Simulation summary

r2SCAN+U run on Rb3NiO2(O2)2 (P-1) finished: mass per unit volume = 3.45 g/cm3, formation energy ΔEcp relative to the most competing phases = 31 meV per atom